With GGA-PBEsol, we obtain for the Lu self-interstitial (Lu$_\text{i}$) in LuSi (space group Cmcm) (remark: not checked against measurements; its lowest form is Lu on Si's site plus Si interstitial) a complex binding energy (positive = bound) for Lu on Si's site and Si interstitial of 1.28 eV. With r2SCAN+rVV10, we obtain for the reaction Si-O + HBr → Si-Br + H-O of one molecule with one Si-O bond in vitreous Si$_4$O$_5$N$_2$ (at one 1.62 Å bond picked for a low transition state, with the attacked Si bonded to 2 O and 2 N, and the leaving O to 2 Si at an angle of 132° to the bond) (remark: this method missed its lab check on reaction energies; a learned potential made the glass; the attacked bond doesn't fully break) a ΔG$_r$ (T = 25 °C, p$_i$ = 1 bar for every gas) of 0.74 eV, a ΔG$_r$ (T = 400 °C, p$_i$ = 1 bar for every gas) of 1.34 eV and a ΔG$_r$ (T = 900 °C, p$_i$ = 1 bar for every gas) of 2.10 eV. Calculations on the metal atom (of those within 4 Å) whose 1s level changes most at an O vacancy (charge +2) in a-InGaZnO (In:Ga:Zn = 1:4:1) with LAK ΔSCF on r2SCAN geometries (remark: not checked against measurements; a learned potential made the glass; most sites include a lasting rearrangement of the glass) yield a 1-sigma scatter of the Ga 2p core-electron binding energy shift (ΔCEBE) across 21 sites where the atom concerned is gallium of 0.42 eV and a 1-sigma scatter of the Zn 2p core-electron binding energy shift (ΔCEBE) across 8 sites where the atom concerned is zinc of 0.38 eV. With r2SCAN+rVV10, we obtain for polar orthorhombic (Pca21) Hf0.5Zr0.5O2 with La on 6.25% of the cation sites and Ta on 6.25% of the cation sites (clamped to the polar phase's (001) plane at +2% biaxial strain, in its own lowest orientation, one quasi-random Hf14Zr14La2Ta2O64 cell) an average volume per cation of 34.95 Å3 and an average in-plane stress (positive = tensile, negative = compressive) of 5.8 GPa. With r²SCAN, we obtain for F trapped at a vacancy of C in TiC (space group Fm-3m) (F next to 6 Ti) a d$_{min}$(F-Ti) of 2.30 Å and an off-centre distance of fluorine from the closest ideal carbon site (vacated) of 0.00 Å. With HSE06 on r2SCAN geometries, we obtain for an O atom (bonded to 1 In and 2 Ga; 3.10 Å from the defect) at an O vacancy (charge +2; the missing O was bonded to 3 Ga; nearest metals Ga at 1.8 Å, Ga at 2.1 Å, Ga at 2.8 Å, In at 3.1 Å and Ga at 3.5 Å) in amorphous In-Ga-O with In:Ga = 1:2 (remark: such values missed their lab check; a learned potential made the glass) a ¹⁷O quadrupole coupling C_Q (eQV_zz/h) of 6.06 MHz. With r2SCAN+rVV10, we obtain for a Mn dopant on a Bi site (Mn$_\text{Bi}$) in tellurobismuthite (Bi$_2$Te$_3$) a N$_{unpaired}$ (q = 0) of 4, a N$_{unpaired}$ (q = -1) of 5, a μ_Mn in the PAW sphere at defect charge state q = 0 of 4.08 μ_B and a μ_Mn in the PAW sphere at defect charge state q = -1 of 4.40 μ_B. Calculations on an Au dopant on a Ge site (Au$_\text{Ge}$) in rutile GeO$_2$ (space group P4$_2$/mnm) (charge 0, spin 1/2, about C2h symmetry, nucleus: O with 2 Ge at 1.82 to 1.84 Å and 1 Au at 2.10 Å, 2.1 Å from the atom with the most spin, mean of 2 alike) with r2SCAN on HSE06 geometries (remark: in a test radical the isotropic part was over 25% off the all-electron value) yield an isotropic part of the ¹⁷O hyperfine tensor of -109 MHz and a ¹⁷O anisotropic hfi parameter (A∥ − a)/2 of -33.4 MHz. With r2SCAN+rVV10, we obtain for an O vacancy with added NH near the interface of amorphous Al2O3 on monolayer MoS2 (1.5 Å into the amorphous Al2O3 from interface 1) (remark: one site in one model; not checked against measurements) a binding energy with respect to a gas-phase NH radical, positive when bound, with charge q = +1 before and after of 5.15 eV and a binding energy with respect to a gas-phase NH radical, positive when bound, with charge q = 0 before and after of 7.20 eV. With HSE, we obtain for a S–W defect pair (S$_\text{O}$–W$_\text{Hf}$) in monoclinic HfO$_2$ (charge +1, spin 1/2, on the O site with 4 Hf at a mean 2.20 Å, about C1 symmetry, nucleus: W with 6 O at 1.86 to 2.37 Å and 1 S at 2.27 Å, part of the defect and with the most spin) (remark: transition-metal guests' couplings missed their lab check; much of the isotropic part may be the PAW potential's error; the PAW potential made test molecules' isotropic parts too large; the orbital term is left out, and may be large; the isotropic part lacks core polarization; in a test radical the isotropic part was over 25% off the all-electron value) an isotropic hyperfine parameter a for ¹⁸³W of -164 MHz. Calculations on an O atom (bonded to 3 In; 2.84 Å from the defect) at an O vacancy (charge 0; the missing O was bonded to 1 In and 3 Zn; nearest metals In at 1.7 Å, Zn at 1.8 Å, Zn at 2.1 Å, Zn at 2.5 Å and In at 3.3 Å) in amorphous In-Zn-O with In:Zn = 1:3 with r²SCAN (remark: such values missed their lab check; a learned potential made the glass; it may ionize in a larger cell) yield a ¹⁷O quadrupole coupling C_Q (eQV_zz/h) of 4.35 MHz and an EFG tensor asymmetry of 0.33. Calculations on an Al–K defect pair (Al$_\text{Si}$–K$_\text{i}$) in α-quartz SiO$_2$ (space group P3$_2$21) (in its lowest form at each charge) with r²SCAN (remark: depends on the cell's size; not checked against measurements) yield a relaxation volume of the defect with charge 0 of 44.2 Å3, a slope of the defect formation energy versus biaxial strain in the (001) plane (tensile positive) for charge state 0 of -213 meV/%, a dE_f/dε for uniaxial stress ∥ [100] (ε > 0 in tension, q = 0, min. over orientations) of -124 meV/% and a highest slope of formation energy vs. tensile strain among defect orientations, uniaxial stress along [100], charge 0 of -66 meV/%. With harmonic transition-state theory on rev-vdW-DF2, we obtain for the bond-breaking step H$_2$O$_2$* → OOH* + hydrogen adatom on molybdenum (110) with a preadsorbed CO density of 12.5 nm⁻² (1.12 nm² cell) (remark: this method missed its lab check on clean surfaces' barriers; the barrier may be far too high, as the path may not begin at the reactant's lowest pose; any barrier to entering the layer is left out; only an estimate, as no saddle converged; may be too fast, as any rise to the separated fragments isn't counted; a reactant or product has no intact minimum) a log10 of the reactive sticking coefficient at 300 °C, neglecting site blocking by the layer of -3.3. Calculations on a freestanding 1.33-nm-diameter nanowire oriented along the [010] direction of IrSi (space group Pnma) (32 atoms per repeat, as Ir16Si16, 300 K, current along the wire) with RPBE on rescaled r2SCAN geometries (remark: not checked against measurements) yield a ballistic conductance for a Fermi level shift of -0.2 eV of 10.4 G₀, a ballistic conductance for a Fermi level shift of -0.1 eV of 10.9 G₀, a ballistic conductance for a Fermi level shift of +0.1 eV of 11.9 G₀ and a ballistic conductance for a Fermi level shift of +0.2 eV of 11.4 G₀. With LAK on r2SCAN geometries, we obtain for a Zn atom (bonded to 4 O; to 5 O without the defect; 2.61 Å from the defect) at an O vacancy with one H 2.3 Å away (charge -1; as H on metal; the missing O was bonded to 1 Ga and 3 Zn; the metals nearest to the vacant site are Ga at 1.5 Å, Zn at 1.7 Å, Zn at 1.7 Å, Zn at 2.6 Å and In at 3.4 Å) in amorphous In-Ga-Zn oxide (In:Ga:Zn = 1:3:6) (remark: such values missed their lab check; a learned potential made the glass; metals trap two of the electrons, and in HSE06 such forms are almost never as stable as charge +1) a ⁶⁷Zn quadrupolar coupling constant C_Q of 17.2 MHz. Calculations on interstitial C in zinc-blende InP (space group F-43m) (charge +2, no free-carrier scattering) with r2SCAN + T-matrix and Boltzmann transport (remark: this method missed its lab check on dopants that give free carriers; the defect's scattering is probably a little low) yield a n$_{defect}$ for a 10% reduction in κ$_L$ at room temperature of 4.1e+17 cm^-3 and a n$_{defect}$ for a 50% reduction in κ$_L$ at room temperature of 1e+19 cm^-3. Calculations on near-interfacial V_O defect with one N atom added, a-Al$_2$O$_3$ on a-InGaZnO$_4$ (5.1 Å into the amorphous Al2O3 from interface 2) with TASK (remark: one site in one model; shallow levels aren't counted; the defect moves or rebonds away from this site; a nearby site is lower; a lower state of another sort isn't counted; includes a wider rearrangement of the stack; a more oxidized form may be more stable) yield a stable charge state at the VBM of amorphous InGaZnO$_4$ of 5 e. With PW6B95-D3(BJ)//ωB97X-D3(BJ), we obtain for the gas-phase ligand exchange Ti(N(CH3)2)3Cp + AlCl3 → Ti(N(CH3)2)2CpCl + Al(N(CH3)2)Cl2 (remark: not checked against measurements; the saddle lies below the separated products) a ΔH‡(298 K) relative to separated reactants on the singlet surface of -137.8 kJ mol⁻¹. With r2SCAN+rVV10, we obtain for SiMe3(NHSiMe3) adsorbed on θ-TaN(0001), with a full layer of NH in the places of the next N (coverage 1.12 per nm², intact) (remark: an idealized termination) a deformation energy of the substrate of 0.02 eV, an adsorbate deformation energy of 0.08 eV, an interaction energy between the deformed adsorbate and the deformed surface of -0.84 eV and a ΔE$_c$,nl on adsorption (nonlocal dispersion term) of -0.64 eV. Calculations on a Mg–Zn defect pair (Mg$_\text{Al}$–Zn$_\text{Al}$) in w-AlN (charge -1, spin 1/2, about Cs symmetry, nucleus: Zn with 4 N at 1.97 to 2.11 Å, part of the defect, 2.11 Å from the atom with the most spin) with PBEsol on HSE06 geometries (remark: the isotropic part lacks core polarization) yield an isotropic part of the zinc-67 hyperfine coupling of -22.7 MHz and an axial hyperfine parameter b(⁶⁷Zn) (where A∥ = a + 2b) of 8.07 MHz. Calculations on the homogeneous gas-phase protolytic reaction between Ti(CH$_3$O)$_3$Br and CH$_3$OH producing Ti(CH$_3$O)$_4$ and HBr with ωB97X-D3(BJ) yield a distance between the newly bonded Ti and O atoms in the first product of 1.80 Å, a Mayer's bond order for the new titanium-oxygen bond in the first-listed product of 0.97, a Hirshfeld partial charge on the Ti atom of the first product of 0.67 e, a H–Br internuclear separation for the new bond in the second-listed product of 1.42 Å and a H–Br Mayer bond order in the second product (new bond) of 0.99. Calculations on the reaction H2S(g) → SH* + H* (dissociative adsorption) at neighbouring atoms of two dimers in one row (bare Si and bare Si) on otherwise H-terminated Si(001)-(2×1) (2.36 nm² cell) with r2SCAN+rVV10 yield a S-Si bond length of the newly formed bond in the product of 2.16 Å and a H-Si bond length of the newly formed bond in the product of 1.49 Å. With r²SCAN, we obtain for Si$_2$N$_2$O (space group Cmc2$_1$) (sinoite structure, axes c < b < a, in shear on (001) along [110], other stresses relaxed) (remark: not checked against measurements) an engineering shear strain at peak shear stress of 28 %. With DFT-LDA, we obtain for polar orthorhombic (Pca21) ZrO$_2$ with N on 3.12% of the anion sites and compensating vacancies on 1.56% of the O sites ((111) film at +2% biaxial strain, Zr32O61N2 cell, uniform polarization reversal with oxygen crossing the cation planes, through Pbcm) (remark: not checked against measurements) an energy barrier to polarisation reversal, ΔE$_b$ of 161.9 meV per formula unit, a ΔE between final and initial polarization states, E$_{final}$ − E$_{initial}$, with dopants kept on their original sites of 16.7 meV per formula unit and a spontaneous polarization P$_s$ (half the switched charge along c) of 69.3 μC cm⁻². Calculations on a Ga–N defect pair (Ga$_\text{In}$–N$_\text{O}$) in c-In$_2$O$_3$ (charge 0, C1 symmetry, atom: the defect's N, with 1 Ga, 3 In and 1 O as neighbours) with r²SCAN yield an ω$_E$ (stiffest axis, all other atoms clamped) of 568 cm⁻¹, an Einstein-oscillator wavenumber ν̃_E for one atom vibrating along its second-stiffest axis in an otherwise rigid lattice of 427 cm⁻¹ and a single-atom vibrational frequency in the softest direction with all other atoms frozen of 359 cm⁻¹. Calculations on a Zn atom (bonded to 4 O; 3.08 Å from the defect) at an O vacancy (charge +2; the missing O was bonded to 4 Zn; nearest metals Zn at 2.0 Å, Zn at 2.4 Å, Zn at 2.8 Å, Zn at 2.8 Å and Zn at 3.1 Å) in amorphous In-Zn-O with In:Zn = 1:2 with r²SCAN (remark: such values missed their lab check; a learned potential made the glass; includes a lasting rearrangement of the glass) yield a ⁶⁷Zn quadrupolar coupling constant C_Q of 15.2 MHz and an EFG tensor asymmetry of 0.36. Calculations on Ir(C2H4)2Cp adsorbed on Ir(100) with detailed balance with unit sticking on r2SCAN+rVV10//rev-vdW-DF2 (remark: the same calculation in rev-vdW-DF2 missed its lab check on binding energies) yield a log10 of the desorption rate constant in s⁻¹ at 200 °C of -3.7, a log10 of the desorption rate constant in s⁻¹ at 300 °C of 0.0 and a log10 of the desorption rate constant in s⁻¹ at 400 °C of 2.5. Calculations on an O atom (bonded to 2 Si at 1.59 to 1.66 Å with an angle of 150°; 2.5 Å from the defect's centre; 1.0 Å into the amorphous SiO2 from the Si0.75Ge0.25/SiO2 interface at the channel's upper face) at an O vacancy with added F (charge -1; 0.6 Å into the amorphous SiO2 from the Si0.75Ge0.25/SiO2 interface at the channel's upper face) in a stack of HfO$_2$/SiO$_2$/Si$_{0.75}$Ge$_{0.25}$(001) (channel strained to Si) with HSE (remark: one small model of the interface; the alloy is an ordered stand-in) yield a ground-state O partial charge from intrinsic atomic orbitals of -0.90 e. Calculations on an H atom (neighbours In at 1.90 Å (which has 5 O), In at 1.91 Å (4 O); nearest O at 2.42 and 2.70 Å) at an O vacancy holding one H (charge +1; as H on metal; the missing O was bonded to 4 In; nearest metals In at 2.0 Å, In at 2.3 Å, In at 2.5 Å, In at 2.9 Å and Zn at 3.4 Å) in amorphous In-Zn oxide (In:Zn = 5:1) with r²SCAN (remark: such values missed their lab check, which had only other elements; a learned potential made the glass) yield a C_Q (e²qQ/h) of ²H of 0.041 MHz and an EFG tensor asymmetry of 0.78. Calculations on the etch step CF3I(g) → CF3 (on 1 O) + I (on 1 Al), with the surface's O-Al and O-Al formed, and O-Al parted (CF3I breaking its C-I bond) on bare surface of noncrystalline Al$_2$O$_3$ (1.11 nm² cell) with rev-vdW-DF2//r2SCAN+rVV10 (remark: not checked against measurements; one patch of a glass that a learned potential made) yield a binding energy of the reactant to the surface (negative if bound) of -0.51 eV and a ΔE (separated reactants → product) of -1.61 eV. Calculations on a Ga atom (bonded to 4 O at 1.82 to 1.91 Å) in amorphous Ga-Zn oxide (Ga:Zn = 5:1) (defect-free, quenched sample 8) with HSE06 on r2SCAN geometries (remark: such values missed their lab check; a learned potential made the glass) yield a ⁷¹Ga quadrupole coupling C_Q (eQV_zz/h) of 21.7 MHz. Calculations on Mo in an interstitial position (Mo$_\text{i}$) in wurtzite GaN (space group P6$_3$mc) (charge +3, spin 3/2, about Cs symmetry, nucleus: Ga with 4 N at 1.91 to 2.02 Å, 2.81 Å from the atom with the most spin) with HSE yield a ∫(ρ↑ − ρ↓) dV over the atom's Voronoi cell of 0.007 electrons, a s-projected spin magnetization within the atom's PAW sphere of 0.001 electrons, an atomic p spin population ρ$_p$ (PAW sphere) of -0.006 electrons and a d-orbital spin population in the atom's PAW sphere of 0.007 electrons.